First-principles data

Formula  Space group  Case  Functional  Workfunction [eV]
orthorhombic Pd3As2(010)  No. 72  5.1 Å film  PBEsol  4.38